When an In vacancy near the interface of Al2O3 on As-terminated In0.5Ga0.5As(001) (2.3 Å into the In0.5Ga0.5As from interface 2, the lower As-terminated (001) face of In0.5Ga0.5As against Al2O3, at a site bonded to 4 As) is calculated with TASK (remark: one site in one model; a metastable level in HSE06; the defect moves or rebonds away from this site; the same calculation in HSE06 missed its lab check), the ε(+1/0) − E<sub>VBM</sub>, In<sub>0.5</sub>Ga<sub>0.5</sub>As is 0.70 eV. When an In vacancy near the pseudomorphic In<sub>0.5</sub>Ga<sub>0.5</sub>As/InP(001) interface (depth 6.7 Å in InP from interface 1, 4 P nearest neighbours) is calculated with TASK (remark: one site in one model; a metastable level in HSE06; the defect moves or rebonds away from this site; the same calculation in HSE06 missed its lab check), the ε(+1/0) − E<sub>VBM</sub>, In<sub>0.5</sub>Ga<sub>0.5</sub>As is 0.69 eV. We ran r2SCAN on an As vacancy near the pseudomorphic In<sub>0.5</sub>Al<sub>0.5</sub>As/In<sub>0.5</sub>Ga<sub>0.5</sub>As(001) interface (depth in In<sub>0.5</sub>Al<sub>0.5</sub>As = 2.2 Å relative to interface 1, first-shell neighbours 2×Al, 2×In) (remark: one site in one model; one charge is only metastable; the defect moves or rebonds away from this site; includes a wider rearrangement of the stack; not converged with the cell's size; the same calculation in HSE06 missed its lab check) and found that its ε(-2/-3) − E<sub>VBM</sub>, In<sub>0.5</sub>Ga<sub>0.5</sub>As is 0.87 eV.